| crystal | space group | method | remark | result |
|---|---|---|---|---|
| AuInPdPt | Pmmm, orthorhombic | r2SCAN | - | electrons per atom (filled shells, Pd 4d) 9.4; band centre from the Fermi level (filled shells, Pd 4d) -2.75 eV; electrons per atom (filled shells, Pt 5d) 9.1; band centre from the Fermi level (filled shells, Pt 5d) -2.88 eV; electrons per atom (filled shells, Au 5d) 9.6; band centre from the Fermi level (filled shells, Au 5d) -4.64 eV |
| C₂GeNb₄Sb | P6̄m2, hexagonal | r2SCAN | - | field gradient Vzz (Sb) -16.1 ×10²¹ V/m²; field gradient's asymmetry (Sb) 0.00; quadrupole coupling size (Sb) 212 MHz; highest NQR line (Sb) 63.5 MHz |
| CsI₃Ti | C2/c, monoclinic | HSE06 | - | computed least direct gap 2.58 eV; computed band gap with spin-orbit coupling 2.48 eV |
| C₃O₂Zr₈ | C2/m, monoclinic | r2SCAN | - | volume 15.4 Å³/atom |
| C₃In₂Ti₅ | R3̄m, rhombohedral | r2SCAN | - | resistivity times mean free path along worst axis 121 ×10⁻¹⁶ Ω m² |
| As₂Ru₂Y | I4/mmm, tetragonal | r2SCAN | - | interband ε2 (3 eV) 11; interband ε2 (5 eV) 9.0 |
| Al₂Ca₃Ge₄ | C2/m, monoclinic | r2SCAN | - | reflectance (450 nm) 45 %; reflectance (550 nm) 40 %; reflectance (633 nm) 42 %; reflectance (650 nm) 41 % |
| Cu₃NiSb₄Sr₂ | P4̄m2, tetragonal | r2SCAN | - | reflectance (450 nm) 45 %; reflectance (550 nm) 40 %; reflectance (633 nm) 35 %; reflectance (650 nm) 39 % |
| AuCa₂P | Fm3̄m, cubic | r²SCAN shifted to the HSE06 gap+SOC | - | direct absorption at 589 nm 61 per μm; efficiency of an ideal solar cell 0.5 μm thick by direct absorption 1.3 % |
| BaLiP | P6̄m2, hexagonal | r²SCAN+rVV10 | - | energy above hull 38 meV/atom; cohesive energy 3.54 eV/atom; density 3.87 g/cm³ |
| FeRuZr₂ | P4/mmm, tetragonal | r2SCAN | - | states at the Fermi level per eV per atom of its element (Zr 4d) 0.29; states at the Fermi level per eV per atom of its element (Fe 3d) 0.30; states at the Fermi level per eV per atom of its element (Ru 4d) 0.26 |
| AuNa₅Se₁₂ | P2₁, monoclinic | r²SCAN+rVV10 | - | electron mass (along b) 1.6 m_e; electron mass (at 10° from [101]) 2.2 m_e; electron mass (at 2° from [10−1]) 4.4 m_e |
| KLiSn | I4/mmm, tetragonal | r2SCAN | - | interband ε2 (0.5 eV) 1.5; interband ε2 (0.75 eV) 0.44; interband ε2 (1 eV) 0.22; interband ε2 (1.25 eV) 0.31; interband ε2 (1.5 eV) 1.4; interband ε2 (2 eV) 6.9 |
| Ni3Ir | C2/m | r2SCAN | - | states at the Fermi level 1.02 per eV per atom |
| GaRu₃Ti₂ | P3̄m1, trigonal | r2SCAN | - | unscreened plasma energy of free electrons 3.39 eV; least unscreened plasma energy over polarisations 2.89 eV; lowest plasmon 15.15 eV; sunlight absorbed by an opaque piece 46 %; daylight through a 10 nm film 12 %; width of hyperbolic range 0.00 eV |
| Dy₃S₈SmTl₄ | R3̄m, rhombohedral | HSE06 | 4f levels left out | computed band gap with spin-orbit coupling 1.91 eV |
| Ti8VBi2 | C2/m | r2SCAN | - | resistivity times mean free path along worst axis 58.9 ×10⁻¹⁶ Ω m² |
| VHSe | P21/m | r²SCAN+rVV10 | - | field gradient Vzz (V) -4.64 ×10²¹ V/m²; field gradient's asymmetry (V) 0.27; quadrupole coupling size (V) 5.83 MHz; highest NQR line (V) 1.24 MHz; field gradient Vzz (H) -0.49 ×10²¹ V/m²; field gradient's asymmetry (H) 0.16 |
| Ca2MgIrO6 | P21/c | r2SCAN | - | net magnetic moment 0.00 μB/atom |
| Y2HfAl9 | P4/mmm | r2SCAN | - | bulk modulus 91 GPa |
| FeMg₂O₆Pt | R3, rhombohedral | r²SCAN+U | - | states at the Fermi level 0.36 per eV per atom |
| cesium chromium trichloride (CsCrCl₃) | C2/c, monoclinic | r²SCAN+U+rVV10 | - | field gradient Vzz (Cs) 4.51 ×10²¹ V/m²; field gradient's asymmetry (Cs) 0.01; quadrupole coupling size (Cs) 0.374 MHz; highest NQR line (Cs) 0.080 MHz; field gradient Vzz (Cr) -6.88 ×10²¹ V/m²; field gradient's asymmetry (Cr) 0.38 |
| NbO₆Sr₂Ta | Fm3̄m, cubic | r2SCAN | - | bulk modulus 193 GPa |
| CSeTiZr | P6̄m2, hexagonal | r2SCAN | - | reflectance (450 nm) 31 %; reflectance (550 nm) 43 %; reflectance (633 nm) 44 %; reflectance (650 nm) 47 % |
| Fe₃Li₂O₈Pt | R3̄m, rhombohedral | r²SCAN+U | - | colour CIELAB (L*) 49; colour CIELAB (a*) 4; colour CIELAB (b*) 1; colour CIELAB (C*) 4 |
| FrPO2N2H4 | P43212 | r2SCAN | - | nearest neighbours (N–H) 1.02 Å; nearest neighbours (P–O) 1.50 Å; nearest neighbours (Fr–O) 3.18 Å |
| NiO₇P₂Sr | P2₁/c, monoclinic | r²SCAN+U | - | bulk modulus 72 GPa |
| Ba₂Li₂O₆Pt | R3̄m, rhombohedral | r2SCAN | - | sizes of spin moments (with spin-orbit coupling, Pt) 0.51 μB; sizes of spin moments (with spin-orbit coupling, O) 0.13 μB; net spin moment (with spin-orbit coupling) 1.64 μB per formula unit |
| Au₅SbSi | P4/mmm, tetragonal | r2SCAN | - | resistivity times mean free path along worst axis 30.2 ×10⁻¹⁶ Ω m² |
| AgBiGeTe₃ | Imm2, orthorhombic | r²SCAN+rVV10 | - | absorption of a small sphere in water (400 to 700 nm) 7.9 μm²/μm³; absorption of a small sphere in water (700 to 1350 nm) 1.5 μm²/μm³ |
| Pt₂Y₃ | P3̄m1, trigonal | r2SCAN | - | width of hyperbolic range 0.00 eV; mean interband ε2 from 800 to 2500 nm 26 |
| Ge₂Ir₂Mg | P4/nmm, tetragonal | r2SCAN | - | mean Bader basin volume (Mg) 6.7 Å³; mean Bader basin volume (Ir) 24.1 Å³; mean Bader basin volume (Ge) 15.0 Å³ |